First-principles data

Formula; Case; Theory; Remark; Change in adsorption energy from the clean surface (positive if weaker) [eV]
CH3CH(CH3)OH adsorbed on Mo(110) precovered with 4.5 N(CH3)2 per nm²; 1.12 nm² cell; RPBE//rev-vdW-DF2; "the same calculation in rev-vdW-DF2 missed its lab check on clean surfaces; it binds differently on the clean surface"; 0.31